Simulation summary

Ga2TiO5 (space group Pnma)
functional: r2SCAN
K$_0$: 131 GPa

monoclinic lanthanum dititanate (space group P2$_1$)
functional: PBEsol
K$_0$: 149 GPa